Compound & Space group & Case & Theory & Remark & Result \\
\hline
monoclinic hafnium dioxide & P2_1/c & N interstitial defect neighboring a Ti-on-Hf substitution, net spin 0 μB at charge +3 and 1 μB at charge +2, in a metastable form at charge +2 & r2SCAN & it has rearranged away from the named sites; such values missed their lab check & emission width at 0 K (electron capture at charge +3) 0.51 eV \\
hydroxylated (101) face of α-cristobalite SiO2 with 4.9 OH nm⁻² present as single silanols & - & band of the Si-O stretch of OH bonded to Si and Ta (mixed with the Si-O stretch of OH bonded to Si; one mode per cell) at the reacting site before the step Ta-O-H* + HfCl4 → Ta-O-HfCl3* + HCl (earlier: TaCl5 binds at O-H and loses Cl as HCl, then H2O replaces the grafted group's Cl with OH, releasing HCl (four times)), 1.6 nm² cell & PBEsol & not checked against measurements; rough, from few k-points & infrared intensity (per cell, summed over both in-plane directions) 570 km/mol \\
MgO & Fm-3m & interstitial As, charge -1, no free-carrier scattering & r2SCAN + T-matrix and Boltzmann transport & this method missed its lab check on dopants that give free carriers; the defect's scattering is probably a little low & lattice thermal conductivity at 300 K (1e17 defects/cm³) 53.7 W/(m K); lattice thermal conductivity at 300 K (1e18 defects/cm³) 53.0 W/(m K); lattice thermal conductivity at 300 K (1e19 defects/cm³) 47.9 W/(m K); lattice thermal conductivity at 300 K (1e20 defects/cm³) 28.5 W/(m K); lattice thermal conductivity at 300 K (1e21 defects/cm³) 9.54 W/(m K) \\
reaction N2* → 2 N* on Al/Cu-terminated η2-CuAl(001) (axes b < c < a) & - & - & r2SCAN+rVV10//rev-vdW-DF2 & the same calculation in rev-vdW-DF2 missed its lab check & activation barrier from the adsorbed reactant 1.72 eV; energy of the transition state relative to the gas-phase reactant 1.49 eV \\
2 × 1 H-covered (001) surface of cubic 3C-SiC & - & neutral N atom on Si's site, 1.52 nm² cell & r2SCAN+rVV10 & includes a rearrangement of the surface & mean length of the N atom's bonds to the host (in the top atomic layer) 1.75 Å; mean length of the N atom's bonds to the host (in the third atomic layer (under a dimer row)) 1.55 Å \\
otherwise clean AlN(10-10) & - & reaction H2O(g) + H* → OH* + H2(g) (exchange with a surface group; the molecule's H atom bonds to the surface group's H atom, and the rest of the molecule stays on the surface) at a surface Al atom, 1.23 nm² cell & RPBE//r2SCAN+rVV10 & not checked against measurements & activation barrier (from the adsorbed state) 0.49 eV; transition-state energy (relative to the separated reactants) -0.53 eV; reverse barrier (from the adsorbed products) 0.43 eV \\
β-carborundum & - & H interstitial defect neighboring an O-on-C substitution, 3C polytype, charge +1, C2v symmetry, local vibrational mode: the highest of 3 & RPBE at r2SCAN's lattice & - & harmonic wavenumber (90-site cell, one k-point) 1904 cm-1 \\
anatase titanium(IV) oxide & I4_1/amd & N-on-O substitution neighboring a N-on-O substitution, charge +1, spin 1/2, about Cs symmetry, nucleus: Ti with 4 O at 1.84 to 1.93 Å and 2 N at 1.90 to 2.23 Å, 2.23 Å from the atom with the most spin & PBEsol on HSE06 geometries & this charge is never the stable one & net spin on the atom (in its Voronoi cell) 0.019 electrons \\
silicon (001) (clean, 2x1 reconstruction) & - & band of the symmetric Si-Cl stretch of Cl bonded to Si (mixed with the Ge-Si stretch of Si bonded to three Cl and Ge; one mode per cell) at the reacting site after the step SiHCl3(g) → SiCl3* + H* (at the two atoms of one dimer (bare Ge and bare Ge)), 2.4 nm² cell & r2SCAN+rVV10 & the product may have lower forms & mean length of the stretching bonds 2.051 Å; Cartesian force constant between the bond's two atoms (along the bond) 14.1 eV/Å²; share of the named motion in the band 60 % \\
CH3CH(CH3)OH* → CH3C(CH3)OH* + H* on Mo(110) precovered with 2.9 (CH3)3CN/nm² & - & 1.75 nm² cell & optB88-vdW//rev-vdW-DF2 & the same calculation in rev-vdW-DF2 missed its lab check on clean surfaces' barriers; the clean surface's cell may differ in width & energy of the transition state less that on the clean surface, both relative to the gas 0.93 eV \\
(110)-oriented α-PdCl2 & - & reaction Pd(THF)2* + 2 Cl* → Pd vacancy + PdCl2(THF)2(g) at a top Pd atom (originally bonded to 4 Cl), 1.55 nm² cell & HSE06-D3(BJ)//r2SCAN+rVV10 & not checked against measurements; a state may be metastable & desorption energy of the etch product 3.69 eV \\
α-gallium mononitride & - & Ir-on-Ga substitution, in its lowest form at each charge & HSE06 & not checked against measurements & lowest principal value of the elastic dipole (positive if it expands the crystal) (charge +2, Fermi level at the valence band top) 1.9 eV; middle principal value of the elastic dipole (positive if it expands the crystal) (charge +2, Fermi level at the valence band top) 8.5 eV; highest principal value of the elastic dipole (positive if it expands the crystal) (charge +2, Fermi level at the valence band top) 8.5 eV \\
a-Ga2O3 & - & O atom (neighbours Ga at 1.90 Å (which has 3 O), Ga at 1.99 Å (6 O), Ga at 2.01 Å (4 O), Ga at 2.24 Å (5 O); 2.77 Å from the defect) at an O vacancy holding one H (charge 0; as H on metal; the missing O was bonded to 3 Ga; nearest metals Ga at 2.0 Å, Ga at 2.1 Å, Ga at 2.1 Å, Ga at 3.0 Å and Ga at 3.2 Å) & LAK on r2SCAN geometries & a learned potential made the glass; this form is never the stable one in HSE06 & net s spin on the atom (in its PAW sphere) 0.006 electrons; net p spin on the atom (in its PAW sphere) 0.061 electrons \\
trigonal Ta2N (tantalum heminitride) & P-3m1 & freestanding [10-10]-oriented nanowire, 0.62 nm in diameter,, 12 atoms per repeat, as Ta8N4 & r2SCAN & - & share of the bulk's bonds lost in the ideal cut (bonds of up to 2.61 Å) 17 %; share of undercoordinated atoms in the ideal cut 50 % \\
reaction RuO(dmbd)* → Ru(dmbd)* + O* on Ru(10-11) & - & dmbd: 2,3-dimethylbutadiene & harmonic transition-state theory on RPBE//rev-vdW-DF2 & - & log10 of the forward rate constant in s⁻¹ (200 °C) 12.4; log10 of the forward rate constant in s⁻¹ (300 °C) 12.4; log10 of the forward rate constant in s⁻¹ (400 °C) 12.5; log10 of the backward rate constant in s⁻¹ (300 °C, per site at unit coverages) 9.5 \\
Ge-doped InSb (F-43m, 9.0×10²⁰ cm⁻³, 6.25% of Sb sites substituted) & - & periodic array of neutral dopants, at the undoped r2SCAN+rVV10 lattice, no spin-orbit coupling & HSE06 on r2SCAN geometries & not checked against measurements & Fermi level below the valence band edge 0.309 eV; Fermi level below the conduction band edge 0.540 eV \\
alpha-Al2O3 & R-3c & Mo on Al's site, charge -1, spin 1, about C3 symmetry, nucleus: Al with 6 O at 1.85 to 2.00 Å, 3.57 Å from the atom with the most spin, mean of 3 alike & HSE06 & the isotropic part lacks core polarization & isotropic ²⁷Al hyperfine coupling a 6.12 MHz; axial ²⁷Al hyperfine coupling b (A∥ = a + 2b) 0.67 MHz \\
reaction Mo(PF3)* → Mo* + PF3* on Si-terminated hexagonal MoSi2(10-11) & - & - & harmonic transition-state theory on optB88-vdW//rev-vdW-DF2 & the same calculation in rev-vdW-DF2 missed its lab check on barriers; only an estimate, as no saddle converged & log10 of the forward rate constant in s⁻¹ (200 °C) 1.9; log10 of the forward rate constant in s⁻¹ (300 °C) 4.0; log10 of the forward rate constant in s⁻¹ (400 °C) 5.4; log10 of the backward rate constant in s⁻¹ (300 °C, per site at unit coverages) 5.9 \\
amorphous In-Ga-Zn oxide (In:Ga:Zn = 2:1:3) & - & O atom (bonded to 1 In and 2 Zn; 3.89 Å from the defect) at interstitial H (charge -1; as H on metal; nearest metals Zn at 1.6 Å, In at 1.9 Å, In at 3.1 Å, In at 3.3 Å and Zn at 3.5 Å) & r2SCAN & such values missed their lab check; a learned potential made the glass; usually not the lowest form at this charge & quadrupole coupling C_Q of ¹⁷O 3.75 MHz; field-gradient asymmetry η 0.64 \\
NH2/NH-terminated β-Si3N4(0001) (6.0 NH2/nm², 6.0 NH/nm²) & - & etch step (*N)2(*NH)SiF + HF(g) + H2O(g) → (*N)2SiF2···*NH2 + H2O(g) (HF adding across the Si-N back bond (to *NH), with H2O as the proton's relay; biaxially strained by -4%), 1.38 nm² cell & r2SCAN+rVV10 & other bonds change too & length of the new Si-F bond in the product 1.70 Å; length of the new N-H bond in the product 1.04 Å \\
NbSi2 & P6222 & Fe on Si's site & r2SCAN & not checked against measurements & solution energy (against bulk Fe and bulk Si) 1.48 eV \\
fluorinated bixbyite-type In2O3(111) with 3.4 F atoms/nm² in bridge sites & - & surface O atom (bonded to H and 3 In; 0.7 Å below the adsorbate-free surface's top heavy atom) beside reacted HCl (split into Cl (on In) and H (on O)), coverage 0.56 per nm² & r2SCAN ΔSCF on r2SCAN+rVV10 geometries & its lab check passed, but had no case like this; other products may be lower & core-level O 1s binding energy (from the vacuum level of the adsorbate-free surface, calibrated to one measured line) 538.18 eV; core-level O 1s binding-energy shift (relative to the substrate's own line) 2.79 eV; initial-state part of the O 1s shift (relative to the substrate's own line) 1.80 eV; final-state (screening) part of the O 1s shift (relative to the substrate's own line) 0.99 eV \\
amorphous phase of In-Ga-Zn-O with 3:1:1 cation stoichiometry & - & In atom (with a share of the trapped electrons; neighbours O at 2.09, 2.17, 2.26 and 2.31 Å; nearest metal In at 2.85 Å; 1.78 Å from the defect) at an O vacancy (charge 0; the missing O was bonded to 4 In; nearest metals In at 1.8 Å, In at 1.9 Å, In at 2.3 Å, In at 2.8 Å and Zn at 3.8 Å) & r2SCAN & not checked against measurements; a learned potential made the glass; the structure isn't a minimum in HSE06; includes a lasting rearrangement of the glass; with the core hole its sign may differ & initial-state In 1s binding-energy shift (relative to its element's mean in the defect-free film) 0.42 eV; initial-state In 1s binding-energy shift (relative to the same atom without the defect) 0.42 eV \\
zinc-blende GaAs & F-43m & Ga on As's site next to S on As's site, charge +1, spin 1, about Cs symmetry, nucleus: As with 4 Ga at 2.45 to 2.49 Å, 3.94 Å from the atom with the most spin, mean of 2 alike & PBEsol on HSE06 geometries & the ground state is unsure & quadrupole coupling eQVzz/h of ⁷⁵As -24.0 MHz; net spin on the atom (in its Voronoi cell) 0.065 electrons \\
cubic cadmium(II) telluride & - & Cd vacancy, net spin 1 μB at charge -1 and 0 μB at charge -2 & r2SCAN & one charge is never the lowest (negative U); such values missed their lab check & relaxation energy (charge -1, from the geometry of charge -2) 0.06 eV; Huang Rhys factor (charge -1, from the geometry of charge -2) 5.7; effective phonon energy (charge -1, along the -1/-2 configuration coordinate) 6 meV; relaxation energy (charge -2, from the geometry of charge -1) 0.08 eV; Huang Rhys factor (charge -2, from the geometry of charge -1) 7.8; effective phonon energy (charge -2, along the -1/-2 configuration coordinate) 8 meV \\
amorphous phase of In-Ga-Zn-O with 3:2:1 cation stoichiometry & - & O atom (bonded to 2 In and 1 Ga; 3.55 Å from the defect) at an O vacancy (charge 0; the missing O was bonded to 2 In, 1 Ga and 1 Zn; nearest metals Ga at 1.5 Å, In at 2.1 Å, In at 2.6 Å, Zn at 2.9 Å and Zn at 3.0 Å) & r2SCAN & not checked against measurements; a learned potential made the glass; with the core hole its sign may differ & initial-state O 1s binding-energy shift (relative to its element's mean in the defect-free film) 0.08 eV; initial-state O 1s binding-energy shift (relative to the same atom without the defect) -0.02 eV \\
hexagonal MoP (molybdenum monophosphide) & P-6m2 & Ni diffusion by exchange with a vacancy, on Mo's site, paired with a vacancy of Mo & PBEsol on r2SCAN geometries & not checked against measurements & solute-vacancy binding energy (positive if they attract) 0.10 eV \\
clean CaO(100) & - & reaction Ca* + NbF5(g) → [1 Nb in Ca's place, with 3 F adsorbed]* + CaF2(g) at a top Ca atom (originally bonded to 5 O), 1.37 nm² cell & rev-vdW-DF2//r2SCAN+rVV10 & not checked against measurements & reaction energy of the conversion -1.63 eV \\
HfO2 in the orthorhombic Pbcn structure with 6.25% La on the cation sublattice and 1.56% charge-compensating vacancies on the O sublattice & - & clamped to the polar phase's (001) plane at -1% biaxial strain, in its own lowest orientation, one quasi-random Hf30La2O63 cell & r2SCAN & not checked against measurements & energy relative to the polar Pca21 film 29.0 meV per formula unit \\
bond scission step c-[C(CH2CO)CHCHCHCH]* → c-[C(CH2)CHCHCHCH]* + CO* on Ir(100) & - & - & r2SCAN+rVV10//rev-vdW-DF2 & not checked against measurements & reaction energy (each species adsorbed separately) -1.09 eV \\
ceria (cerium(IV) oxide) & Fm-3m & B interstitial defect & DD-RSH-CAM & - & distance from the B atom to its nearest neighbour, O (charge +3) 1.35 Å; distance from the B atom to its nearest neighbour, O (charge +2) 1.35 Å; distance from the B atom to its nearest neighbour, O (charge +1) 1.34 Å \\
C diffusion along the coincidence interface of Rh(111) with N-terminated wurtzite AlN(000-1) & - & matched at 4:3 surface cells, rotated by 30°, AlN strained by -0.1% and -0.1% & r2SCAN & this method missed its lab check; an idealized interface & migration barrier of the interstitial C (along [-101]) 1.30 eV; migration barrier of the interstitial C (along [1-21]) 1.30 eV \\